First-principles data

amorphous Ga2O3, reaction Ga-O + H2S → Ga-SH + H-O of one molecule with one Ga-O bond, at one 1.79 Å bond picked for a low transition state and for a low product, with the attacked Ga bonded to 4 O, and the leaving O to 2 Ga at an angle of 103° to the bond, in the product
functional: r2SCAN+rVV10
remark: a learned potential made the glass; other bonds change too; the molecule falls apart with next to no barrier; the attacked bond doesn't fully break
distance from the attacked Ga to the leaving O: 2.08 Å
distance from the attacked Ga to the molecule's S: 2.33 Å
distance from the molecule's S to the transferred H: 3.91 Å
distance from the leaving O to the transferred H: 0.98 Å